DFT results

fluorite-type CoSi2 (Fm-3m, no. 225) by B3LYP => length of lattice vector a 5.356 angstrom [measured: a = 5.35 Å (C1)]